Simulation summary

Compound	Symmetry	Case	Method	Remark	a_iso(²⁷Al) [MHz]	²⁷Al anisotropic hyperfine constant b (A∥ = a + 2b) [MHz]
wurtzite AlN	P63mc	Ge on Al's site next to Ti on Al's site, charge +1, spin 1/2, about Cs symmetry, nucleus: Al with 4 N at 1.87 to 1.90 Å, 3.16 Å from the atom with the most spin, mean of 2 alike	DD-PBE0 on HSE06 geometries	the isotropic part lacks core polarization	10.5	0.96
theta-aluminum oxide	-	nearest-neighbor Hᵢ–Mg_Al pair, charge +1, spin 1/2, on the Al site with 6 O at a mean 1.93 Å, about C1 symmetry, nucleus: Al with 4 O at 1.73 to 1.83 Å, 1.83 Å from the atom with the most spin	DD-PBE0 on HSE06 geometries	HSE06, which gave the structure, may spread the hole too far; the isotropic part lacks core polarization	-23.1	1.40